First-principles data

monoclinic HgMg₂Se₄Zn (Cm), under uniaxial strain of +2% in the [100] direction, other dimensions fixed by HSE06 hybrid DFT -> theoretical E_g (direct) 1.866 eV, strain energy E_s 2.836 meV per atom, uniaxial stress (+ tensile, − compressive) 1.739 GPa